Computed values

r²SCAN+U gives the (100) facet of cochromite (cobalt chromite) a surface energy of 1.85 J/m2.
DFT (PBEsol) predicts that the (311) facet of Zr4Ni2N in Fd-3m, cubic (spin polarization neglected) has a surface energy of 2.22 J/m2.
r²SCAN+rVV10 predicts that the (112) facet of Fe3CoGa in Cm, monoclinic has a surface energy of 2.42 J/m2.
r²SCAN+rVV10 predicts that the (111) facet of β-antimony tribromide has a surface energy of 0.15 J/m2.
r2SCAN meta-GGA predicts that the (211) facet of W3Al in Pm-3n, cubic has a surface energy of 3.17 J/m2.
r2SCAN meta-GGA predicts that the (102) surface of HgBeS2 in I-42d has a surface energy of 0.41 J/m2.
r2SCAN meta-GGA predicts that the (10-12) surface of ErAgSn in P63mc has a surface energy of 1.16 J/m2.
r2SCAN meta-GGA gives the (100) facet of CaFe4Al8 in I4/mmm, tetragonal a surface energy of 1.53 J/m2.
r²SCAN+rVV10 predicts that the (001) facet of Sb4Se3S3 in Pmc21, orthorhombic has a surface energy of 0.23 J/m2.
r2SCAN meta-GGA gives the (011) facet of Cu4Au3Al in Immm, orthorhombic a surface energy of 1.32 J/m2.
r2SCAN meta-GGA gives the (0001) facet of Ho2RuIr3 in P63/mmc, hexagonal a surface energy of 2.32 J/m2.
DFT (PBEsol) gives the (12-31) facet of Nb3AsTe3 in P63/m, hexagonal a surface energy of 0.93 J/m2.
r²SCAN+D4 predicts that the (101) facet of titanium triselenide in P21/m, monoclinic has a surface energy of 0.23 J/m2.
r2SCAN meta-GGA gives the (102) surface of Sc2IrGa8 in P4/mmm a surface energy of 1.16 J/m2.
r2SCAN meta-GGA gives the (10-1) surface of Zr2Se2S in C2/m a surface energy of 0.45 J/m2.
r²SCAN+rVV10 gives the (001) facet of GaAsSe in Pnma, orthorhombic a surface energy of 0.16 J/m2.
r2SCAN meta-GGA predicts that the (010) facet of Ba24Sr11CrO36 in Pm, monoclinic has a surface energy of 0.45 J/m2.
r²SCAN+rVV10 gives the (310) facet of Mg3TeSe2 in Cmc21, orthorhombic a surface energy of 0.53 J/m2.
r2SCAN meta-GGA predicts that the (112) facet of HfMoTc in Imma, orthorhombic has a surface energy of 2.84 J/m2.
r2SCAN meta-GGA gives the (51-1) surface of Pd8AgAu2 in C2/m a surface energy of 1.36 J/m2.
r2SCAN meta-GGA predicts that the (11-1) facet of Be8Cd8Ge16AsP31 in P1, triclinic has a surface energy of 0.84 J/m2.
r²SCAN+rVV10 gives the (111) facet of pyrochlore yttrium zirconate (remark: may be polar) a surface energy of 1.65 J/m2.
r²SCAN+rVV10 gives the (111) surface of UB12 in Fm-3m a surface energy of 3.47 J/m2.
r²SCAN+rVV10 gives the (001) facet of YTiSi in P4/nmm, tetragonal a surface energy of 0.98 J/m2.